Simulation summary

With r²SCAN, we obtain for Mg4Rh2Te7 [P63/mmc] a D_calc of 6.18 g/cm3, a cohesive energy of the solid of 3.32 eV atom⁻¹ and a N(EF) of 0.188 per eV per atom.